crystal & space group & system & theory & remark & result \\
\hline
TiZnBi & I4/mmm & +5.4% [110]/[001] shear strain & PBEsol & - & density of states within about 0.2 eV of the Fermi level 0.652 states/eV per atom; energy relative to the unstrained cell 7.781 meV/atom; shear stress 2.329 GPa \\
Ag$_3$Al & Pmm2 & keeping the Ag$_3$In lattice & LDA & doubtful: the k-mesh, or the interpolation on it, may be too coarse & density of states within about 0.2 eV of the Fermi level 0.313 states/eV per atom \\
IrCu$_2$ & C2/m & - & HSE06 & - & density of states within about 0.2 eV of the Fermi level 0.622 states/eV per atom \\
HfRu$_2$Ti & P4/mmm & keeping the HfRu$_2$In lattice & rSCAN & - & density of states within about 0.2 eV of the Fermi level 0.223 states/eV per atom; mean Fermi velocity 6.408 10⁵ m/s \\
Ru$_2$TbB$_2$ & I4/mmm & uniaxially strained by -1.5% along [110] & HSEsol & - & density of states within about 0.2 eV of the Fermi level 0.270 states/eV per atom; spin polarisation near the Fermi level 8.90 %; largest spin moment on one atom 6.054 μB \\
CsCdBi & P4/nmm & - & r2SCAN & - & density of states within about 0.2 eV of the Fermi level 0.107 states/eV per atom \\
In$_2$Al & P4/mmm & - & WC & - & density of states within about 0.2 eV of the Fermi level 0.438 states/eV per atom \\
Nb$_3$Ta$_2$Mo & Amm2 & - & LDA & - & density of states within about 0.2 eV of the Fermi level 1.144 states/eV per atom \\